Calculated properties

Within HSE06 hybrid DFT, the N_O defect in a-Ga-Zn-O (Ga/Zn = 1/5) (O site, original bond lengths 1.81 Å (Ga), 1.86 Å (Zn), 1.92 Å (Zn)) (remark: a learned potential made the glass; not checked against measurements, and a related check on crystals missed; the RPA puts such levels lower in energy; one site in one model; includes a lasting rearrangement of the glass) is found to have a transition level (+1/-1) below E_c of 0.50 eV. Within HSE06 hybrid DFT, N on O's site in amorphous In-Ga-Zn oxide (In:Ga:Zn = 1:3:2) (at an O site originally bonded to Ga at 1.79 Å, Zn at 1.94 Å, Zn at 2.10 Å, In at 2.41 Å) (remark: a learned potential made the glass; not checked against measurements, and a related check on crystals missed; the RPA puts such levels lower in energy; one site in one model; includes a lasting rearrangement of the glass) is found to have a transition level (+1/-1) below E_c of 0.92 eV. O interstitial in amorphous InGaZnO4 (local structure when q = 0: peroxide unit, one O bound to Ga/In at 1.91/2.13 Å, the other to In/In at 2.19/2.33 Å) was studied in HISS (remark: a learned potential made the glass; not checked against measurements, and a related check on crystals missed; a single hole may be bound too weakly; one site in one model), where its acceptor level (0/-1) below E_c equals 0.94 eV and its acceptor level (0/-1) above E_v equals 2.51 eV. Within r2SCAN meta-GGA, a substitutional nitrogen impurity (N_O) in amorphous In-Ga-Zn-O of composition In:Ga:Zn = 2:1:2 (O site, original bond lengths 1.97 Å (Zn), 2.04 Å (In), 2.09 Å (In)) (remark: a learned potential made the glass; not checked against measurements, and a related check on crystals missed; a single hole may be bound too weakly; one site in one model) is found to have a donor level (+1/0) below E_c of 0.59 eV and a donor level (+1/0) above E_v of 0.71 eV. Within HSE06 hybrid DFT, a peroxo defect of charge +2 arising from hole self-trapping in noncrystalline Ga-Zn oxide (Ga:Zn molar ratio 5:1) (on atoms within a few Å of an O site at the top of the valence band, originally bonded to Ga at 1.86 Å, Zn at 1.96 Å, Zn at 1.97 Å, Ga at 2.14 Å) (remark: a learned potential made the glass; not checked against measurements, and a related check on crystals missed; one site in one model) is found to have a transition level (+2/0) below E_c of 2.43 eV and a transition level (+2/0) above E_v of 0.96 eV. Within DD-PBE0, an O vacancy in amorphous In-Ga oxide (In:Ga = 2:1) (180-atom sample no. 8) (remark: a learned potential made the glass; not checked against measurements) is found to have a thermodynamic (+2/0) level measured downwards from the conduction band minimum, with the site optimized separately for each charge state of -0.29 eV. N on O's site in amorphous In-Ga-Zn oxide (In:Ga:Zn = 5:1:3) (at an O site originally bonded to Zn at 1.91 Å, Zn at 1.98 Å, In at 2.16 Å, In at 2.23 Å) was studied in HSE06 (relaxed in HSE06) (remark: a learned potential made the glass; not checked against measurements, and a related check on crystals missed; one site in one model), where its donor level (+1/0) below E_c equals 0.57 eV, its acceptor level (0/-1) below E_c equals 1.20 eV, its transition level (+1/-1) above E_v equals 1.23 eV, its donor level (+1/0) above E_v equals 1.55 eV and its acceptor level (0/-1) above E_v equals 0.91 eV. Cl on O's site in amorphous In-Ga-Zn oxide (In:Ga:Zn = 1:1:2) (at an O site originally bonded to Ga at 1.90 Å, Zn at 2.08 Å, In at 2.09 Å, Zn at 2.25 Å) was studied in HSE06 (relaxed in HSE06) (remark: a learned potential made the glass; not checked against measurements; one site in one model; includes a lasting rearrangement of the glass), where its transition level (+1/-1) below E_c equals -0.47 eV.